tetragonal WGeSi in P4/nmm, No. 129, (100) facet, slab thickness = 8.1 Å by PBEsol -> E_surf 2.53 J/m2
hexagonal KCaCO₃F in P6̄m2, No. 187, (112̄0) facet, slab thickness = 7.7 Å by vdW-DF-cx -> E_surf 0.65 J/m2
corundum-type In2O3 in R-3c, (0001) surface, 9.7 Å film by PBE+D3(BJ) (remark: doubtful: it includes the strain energy of another functional's geometry) -> E_surf 1.38 J/m2
rhombohedral KNO₃ in R3m, No. 160, (112̄0) facet, slab thickness = 11.0 Å by PBE+D3 (remark: doubtful: it includes the strain energy of another functional's geometry) -> E_surf 0.29 J/m2